First-principles data

With DFT-PBEsol, we obtain for BiPO4 (Cmcm) (at p = 4 GPa) a total (electronic + ionic) dielectric constant of 26.9.
Calculations on AgInGeS4 (I-4) with DFT-PBEsol yield a lattice parameter a of 5.777 Å, a unit-cell parameter c of 10.01 Å, a D_calc of 4.210 g/cm^3, a nearest-neighbor distance averaged over all atoms of 2.305 Å and a mean bond length at the S site for 3-fold coordination of 2.403 Å.